crystal	system	functional	remark	result
Ti segregated at the Σ9 (114)[1-10] symmetric tilt grain boundary in fcc Ir	one segregated atom for every 1.25 nm² of boundary	DFT-r2SCAN	not checked against measurements; the parted cell's thin grains changed as it relaxed	FS segregation energy with the solute in its most stable site on either fracture surface, substitutional site in bulk Ir as zero (negative = bound) -0.62 eV
fragmentation of surface-bound Rh(cyclo[C(CHCH$_3$)CHCHCHCH])(chd) into Rh(chd) and cyclo[C(CHCH$_3$)CHCHCHCH] adsorbates on rhodium (111)	chd: 1,3-cyclohexadiene	RPBE//rev-vdW-DF2	an adsorbate's ring lies on the surface, and has nearly left its metal	forward activation barrier from the adsorbed reactant 0.57 eV
a regular Si-Si bond with added O near the interface of SiO2 on relaxed Si0.25Ge0.75(001)	0.7 Å into the Si0.25Ge0.75 from interface 2	DFT-HSE06	one site in one model; not checked against measurements	energy change upon passivation, with atoms supplied by or released as O$_2$ molecules and the Fermi energy at the center of the Si$_{0.25}$Ge$_{0.75}$ bandgap (negative when exothermic) -4.08 eV; passivation reaction energy (negative if exothermic) from H2O, releasing H2 (Fermi level at mid-gap of Si0.25Ge0.75) -1.47 eV
amorphous Ta$_2$O$_5$ with 4.7 OH/nm²	reaction O-Zr(NMe2)3* + H2O → O-Zr(NMe2)2(OH)* + HNMe2 (co-reactant's ligand exchange; following O-H* + Zr(NMe2)4 → O-Zr(NMe2)3* + HNMe2; the grafted Zr is bonded to two O and one OH of the surface), 1.27 nm² surface cell	RPBE//r²SCAN+rVV10	not checked against measurements; one patch of a glass that a learned potential made; the reference surface relaxed to a lower form; the starting fragment isn't quite the equation's	E$_{ads}$ before reaction (negative = bound) -0.46 eV; energy of reaction from isolated reactants to isolated products, at the best site identified -1.01 eV
amorphous multicomponent oxide with In, Ga and Zn cations in a mole ratio of 1:3:6	Ga atom (with a share of the trapped electrons; neighbours O at 1.87, 1.99, 2.00 and 2.07 Å; nearest metal Ga at 2.47 Å; 2.6 Å from the defect) at interstitial H (charge -1; as a hydroxyl; nearest metals Zn at 2.4 Å, In at 2.6 Å, Ga at 2.6 Å, Ga at 2.6 Å and Zn at 2.7 Å)	HSE06 on r²SCAN geometries	such values missed their lab check; a learned potential made the glass; metals trap two of the electrons, and in HSE06 such forms are almost never as stable as charge +1	gallium-71 quadrupolar coupling C_Q -20.8 MHz; quadrupolar asymmetry 0.68
Si(110), with one F on each top Si atom	etch step (*Si)(*SiF)2SiF + Cl(g) → (*Si)(*SiF)SiClF + *SiF• (Cl• breaking the Si-Si chain bond), 1.25 nm² cell	r²SCAN+rVV10	not checked against measurements; other bonds change too; without the halogen atom's spin-orbit coupling	reaction energy from separated reactants to product -1.27 eV
amorphous Ga-Zn oxide (Ga:Zn = 5:1)	O atom (bonded to 3 Ga; 2.70 Å from the defect) at an O vacancy holding two H (charge +2; as one H on metal and a hydroxyl; the missing O was bonded to 3 Ga; nearest metals Ga at 1.8 Å, Ga at 2.0 Å, Ga at 2.2 Å, Ga at 3.1 Å and Zn at 3.6 Å)	DFT-r2SCAN	such values missed their lab check; a learned potential made the glass	¹⁷O C_Q 4.71 MHz; quadrupolar asymmetry 0.63
amorphous-phase In$_2$O$_3$	In atom (bonded to 4 O and 1 H; to 5 O without the defect; 2.04 Å from the defect) at an O vacancy holding two H (charge 0; as two H on metals; the missing O was bonded to 3 In; nearest metals In at 2.2 Å, In at 2.3 Å, In at 2.4 Å, In at 3.2 Å and In at 3.2 Å)	DFT-r2SCAN	not checked against measurements; a learned potential made the glass; with the core hole its sign may differ	initial-state ΔBE(In 1s) vs. the In mean in the defect-free film 0.20 eV; In 1s BE shift (initial state only, same atom, defective minus pristine) -0.14 eV
GaN	Sn$_\text{Ga}$-Mg$_\text{Ga}$ associate, defect charge of 0	DFT-r2SCAN	-	Bader atomic charge at a single Ga site (distance to defect centre: 3.9 Å) 1.61 e; ⟨q$_{Bader}$⟩ over 2 Ga atoms at 4.2 Å from the defect centre 1.61 e; ⟨q$_{Bader}$⟩ over 2 Ga atoms at 4.5 Å from the defect centre 1.61 e; Bader atomic charge at a single N site (distance to defect centre: 4.5 Å) -1.62 e
monoclinic ZrO$_2$	Nb$_\text{Zr}$-F$_\text{O}$ associate, charge +1, spin 1/2, on the O site with 3 Zr at a mean 2.09 Å, about C1 symmetry, nucleus: Zr with 7 O at 2.05 to 2.31 Å, 3.5 Å from the atom with the most spin	r²SCAN on HSE06 geometries	not checked against measurements	e²qQ/h (⁹¹Zr) -27.4 MHz
a-SiOₓ with x = 1.75 and one extra La atom	charge state q = +3, lowest-energy site per supercell, averaged over supercells	DFT-r2SCAN	this method missed its lab check; the glass is a bond-switching model	shortest La–X distance (X = any atom) 2.48 Å
the fourth transition state in the aqueous cleavage of the Si-N bond of SiF3-NHSiF3 (a cluster model of silicon nitride) by H3PO4	3 further explicit waters, etchant at 1 mol/L, associative path; at this point: Si-N breaks and H transfer	ωB97M-V/SMD//B3LYP-D4	-	IAO net charge q(Si) of the central atom 2.01 e; IAO charge q(N) of the leaving atom -1.06 e
amorphous In-Ga oxide (In:Ga = 1:5)	O atom (bonded to 1 In and 2 Ga at 1.87 to 2.16 Å) (the lower in coupling of 2 such), defect-free, quenched sample 7	LAK on r²SCAN geometries	such values missed their lab check; a learned potential made the glass	¹⁷O C_Q -5.21 MHz
nitrided SiO$_2$ layer on (11-20)-oriented 4H-SiC	Si atom (bonded to 4 O at 1.60 to 1.64 Å; 6.1 Å from the defect's centre; 3.5 Å into the amorphous SiO2 from the other interface) at interstitial H (charge +1; 3.1 Å into the amorphous SiO2 from the interface) in a stack	HSE06 ΔSCF	atoms' shifts narrowly missed their lab check; one small model of the interface; the frozen core made Si's shifts 12% too large in test molecules	E$_B$(Si 2p, with defect) − E$_B$(Si 2p, same atom without defect) 0.48 eV
reaction Al(CH3CH(CH2)CH3)2* → Al(CH3CH(CH2)CH3)* + CH3CH(CH2)CH3* on Al/Cu-terminated θ-CuAl2(101)	-	rev-vdW-DF2	this method missed its lab check	forward activation barrier from the adsorbed reactant 0.51 eV
the aqueous cleavage of the In-As bond of In(OH)2(H2O)-AsH2 (a cluster model of InAs) by HF	no further explicit waters, etchant at 1 mol/L, an alternative to the lowest path found, a path on which the metal first binds the new group	DLPNO-CCSD(T)/CBS//B3LYP-D4 plus ωB97M-V/SMD solvation	this method missed its lab check; the metal has fewer neighbors than in many solids, so may react far more easily than its film; the metal may hold too few waters; ωB97M-V's barriers on metals are below measured ones	largest free energy barrier at 25 °C measured from the reactants or any preceding minimum 125.2 kJ/mol
amorphous multicomponent oxide with In, Ga and Zn cations in a mole ratio of 2:1:1	In atom (bonded to 5 O; 3.53 Å from the defect) at an O vacancy (charge +2; the missing O was bonded to 3 In and 1 Zn; nearest metals In at 2.2 Å, In at 2.4 Å, In at 2.4 Å, Zn at 2.9 Å and Ga at 3.5 Å)	HSE06 on r²SCAN geometries	such values missed their lab check, which had only other elements; a learned potential made the glass; includes a lasting rearrangement of the glass	C_Q (e²qQ/h) of ¹¹⁵In 170 MHz
clean Cu(100)	ordered monolayer of the sulfonic acid C6H6O3S (R-SO3H → RSO3* + ½ H2, R = phenyl), packing density 3.94 molecules/nm², 2 per supercell	rev-vdW-DF2	this kind of calculation missed its lab check; such changes were mostly too negative	overlayer-induced change in work function ΔW -2.00 eV
Sr/W co-substituted HfO$_2$ (monoclinic, P21/c) with cation fractions of 6.25% and 6.25%, respectively	cell and ions relaxed to zero stress, single Hf$_{28}$Sr$_2$W$_2$O$_{64}$ SQS cell	HSE06 on r²SCAN+rVV10 geometries	not checked against measurements	highest occupied level relative to that of the polar Pca2_1 phase, aligned at the anions 0.01 eV; CBO with respect to the polar Pca21 phase, aligned at the anions -0.11 eV
defect complex V_O + 2 H near the heterointerface of an amorphous Al$_2$O$_3$ film on amorphous InGa$_3$Zn$_2$O$_8$	at a depth of 0.7 Å in amorphous Al$_2$O$_3$ from interface 1	DFT-HSE06	one site in one model; includes a wider rearrangement of the stack; an unsure charge correction; a lower structure may be missing; the passivant doesn't stay bonded at the defect; a nearby site is lower; a lower state of another sort isn't counted; not checked against measurements	binding energy of 2 H atoms relative to separate interstitials 4.1 Å into amorphous Al$_2$O$_3$ (positive if bound), Fermi level at the amorphous InGa$_3$Zn$_2$O$_8$ valence-band edge 0.11 eV; E$_b$ (positive = bound) vs. 2 isolated interstitial H atoms 4.1 Å into a-Al$_2$O$_3$, E$_F$ at midgap of a-InGa$_3$Zn$_2$O$_8$ 0.11 eV; binding energy of 2 H atoms relative to separate interstitials 4.1 Å into amorphous Al$_2$O$_3$ (positive if bound), Fermi level at the amorphous InGa$_3$Zn$_2$O$_8$ conduction-band edge 0.11 eV
Ti–O bond cleavage in Ti(OH)F$_2$-OTi(OH)$_3$ (a cluster model of TiO$_2$) by HCl in aqueous solution	3 additional explicit water molecules, 1 M preassociated etchant, incoming ligand binds to the metal first	PBE0-D3(BJ)/SMD//B3LYP-D4	this method missed its lab check; the change with temperature is unreliable; the vibrations don't confirm a saddle; the metal has fewer neighbors than in many solids, so may react far more easily than its film; the metal may hold too few waters; ωB97M-V's barriers on metals are below measured ones; forms with a further bridge, which can be much lower, were left out	log10 k (Eyring, per bond, k in s⁻¹, 80 °C, 1 M preassociated etchant) 4.9
elementary step MoCl$_5$* → MoCl$_4$* + Cl* on Mo$_3$Si(110) (Si termination) with N(CH$_3$)$_2$ pre-adsorbed at 3.0 per nm²	surface cell area 1.35 nm²	harmonic transition-state theory on RPBE//rev-vdW-DF2	the layer rearranges into a higher form than its reference, and a lower one may exist; may be too fast, as any rise to the separated fragments isn't counted	base-10 logarithm of the forward reaction rate constant in s⁻¹ at 200 °C 10.0; base-10 logarithm of the forward reaction rate constant in s⁻¹ at 300 °C 10.5; base-10 logarithm of the forward reaction rate constant in s⁻¹ at 400 °C 10.8; log10 of the reactive sticking coefficient at 300 °C, neglecting site blocking by the layer -4.1
reaction of Sc(N(CH$_3$)$_2$)3 with Si$_2$H$_6$ in the gas phase to give ScH(N(CH$_3$)$_2$)2 and CH$_3$N(CH$_3$)SiH$_2$SiH$_3$	-	PBE0-D3(BJ)//ωB97X-D3(BJ)	not checked against measurements; the saddle lies below the separated products	activation enthalpy at 298 K relative to the separated reactants on the singlet surface -27.0 kJ/mol
gaseous Y(OEt)3	name: triethoxoyttrium	ωB97X-D3(BJ)	-	zero-point energy 5.707 eV